PBEsol + SOC predicts that C3 Ta4 (space group R3m, #160) has a temperature coefficient of resistivity at room temperature of 0.42 % per K, a ρ(77 K) of 8.3 μΩ cm, a 8 nm wire resistivity at room temperature along the best of three axes of 95 μΩ cm, a current-weighted MFP at room temperature of 6.9 nm, a τ_Drude (300 K) of 20 fs and a κe (Wiedemann–Franz, 300 K) of 12 W/(m K).

r²SCAN gives monoclinic Rb2KInF6 a high-frequency dielectric constant ε∞ of 2.03, an ionic contribution to the dielectric constant of 4.68, a real part of the refractive index of 1.42, a double refraction of 0.002, a R (below Eg) of 0.031 and an electronic contribution to the polarizability of 11.4 Å³ per formula unit.

r²SCAN gives CaO2 (space group C2/c) (at 300 K) a lattice contribution to the thermal conductivity along a within one grain of size 100 nm of 8.7 W/(m K), a κL ∥ b (within one 100 nm grain) of 8.5 W/(m K) and a κL along c in a single 100 nm grain of 7.8 W/(m K).

r²SCAN gives MgPtF6 (space group R-3) (at 300 K) a lattice contribution to the thermal conductivity along a within one grain of size 100 nm of 6.4 W/(m K), a κL ∥ b (within one 100 nm grain) of 6.4 W/(m K) and a κL along c in a single 100 nm grain of 8.6 W/(m K).

r²SCAN predicts that bismuth metasilicate (space group C2/c, #15) (T/K = 300) has a lattice component of thermal conductivity (κl) of 1.2 W/(m K), a monoisotopic lattice thermal conductivity of 1.2 W/(m K), a lattice thermal conductivity including grain-boundary scattering (100 nm grains) of 1.1 W/(m K), a lattice thermal diffusivity αL of 0.54 mm²/s, an isochoric heat capacity per unit volume of 2.16 MJ/(m³ K) and a heat-capacity-weighted relative anharmonic linewidth (% of phonon frequency) of 7.4.

r2SCAN+U gives BaCo2(PO4)2·H2O (space group C2, #5) a formation energy per atom of -2.20 eV per atom.

r²SCAN gives Mg3 O8 Ta2 (space group Cmce, #64) a hull distance of 77 meV atom⁻¹, a cohesive energy of 6.40 eV per atom, a density of 6.00 g/cm3 and a formation energy with SOC of -3.029 eV per atom.

r2SCAN + SOC predicts that holes in BaAl4Sb2O12 (space group I4/m) has a thermopower at room temperature for a doping level of 1e+18 cm⁻³ of 597 uV/K, a thermopower at room temperature for a doping level of 1e+19 cm⁻³ of 400 uV/K, a thermopower at room temperature for a doping level of 1e+20 cm⁻³ of 209 uV/K and a thermopower at room temperature for a doping level of 1e+21 cm⁻³ of 55 uV/K.

r2SCAN + SOC predicts that electrons in rock-salt strontium selenide (space group Fm-3m, #225) has a maximum PF/τ at room temperature of 10 ×10¹⁰ W/(m K² s), a maximum PF/τ at 600 K of 29 ×10¹⁰ W/(m K² s) and a maximum PF/τ at 900 K of 51 ×10¹⁰ W/(m K² s).

HSE06 + SOC gives electrons in Ge2 O7 Sr1 Zr1 (space group C2, #5) a thermopower at room temperature for a doping level of 1e+18 cm⁻³ of -399 uV/K, a thermopower at room temperature for a doping level of 1e+19 cm⁻³ of -209 uV/K and a thermopower at room temperature for a doping level of 1e+20 cm⁻³ of -67 uV/K.

r²SCAN gives Ge1 O5 Pb3 (space group P21, #4) (remark: signs depend on the cell's orientation) a r12 of 0.31 pm/V and a r41 of -0.18 pm/V.

r²SCAN predicts that Cr4 Ga1 Ni1 S8 (space group F-43m, #216) (remark: without LO-TO splitting) has an ω_max(Γ) of 396 1/cm.